DFT results

At the PBE0-D3(BJ) level, gaseous BaEt2 shows a Ba-C distance (centre to ligand) of 2.594 Å, an intrinsic atomic orbital charge on the central Ba of 1.86 e and a Bader charge on the central Ba of 1.38 e.